DFT results

orthorhombic Cu3AsS4 (#42) by r2SCAN meta-GGA -> length of lattice vector a 7.433 angstrom, b-axis length 7.437 angstrom, c 10.47 angstrom, D_calc 4.517 g/cm3, average nearest-neighbor distance 2.265 angstrom, mean Cu–neighbor distance (4 nearest neighbors) 2.280 angstrom; vs lab value: Cu3AsS4 (enargite, Pmn21): density = 4.37 g/cm³
Ga2Al2PAs3 (Pmm2), neutral H interstitial, 32-atom cell by vdW-DF-C09 -> total spin magnetic moment of the cell 0.918 μB, largest on-site spin moment 0.252 μB
triclinic tin mercury sulfide SnHgS2 (#2), (100) slab, slab thickness = 11.2 Å by TM -> DOS near EF (about ±0.2 eV) 0.332 states/eV per atom
monoclinic hafnium molybdenum germanide Hf2Mo3Ge4 (#14), Ga(Ge) defect (next to 1 Ge, 3 Hf and 5 Mo), sublattice concentration 1/16 by r2SCAN meta-GGA -> length of lattice vector a 6.824 angstrom, b-axis length 6.847 angstrom, c 6.705 angstrom, mean dopant–neighbour distance over the 9 closest atoms 2.689 angstrom, volumetric strain based on volume per atom -0.077 %
monoclinic gallium vanadium oxide GaVO4 (#13) by DFT (PBEsol) (remark: doubtful) -> hole conductivity effective mass (directional harmonic mean) 1.026 m_0
Hf3PTe3 (P21/m), neutral Te interstitial, 28-atom cell by HISS -> DOS near EF (about ±0.4 eV) 0.261 states/eV per atom
rhombohedral cobalt copper oxide CoCuO3 (#148), Co(Cu)^0 defect, 40 atoms per supercell by DFT-LDA -> DOS near EF (about ±0.4 eV) 0.848 states/eV per atom, total spin magnetic moment of the cell 0.010 μB, largest on-site spin moment 0.002 μB
rhombohedral copper gallium titanium oxide CuGaTi2O6 (#146), Pd(Cu) defect, sublattice concentration 1/4 by DFT (PBEsol) -> total spin magnetic moment of the cell 1 μB, largest on-site spin moment 0.678 μB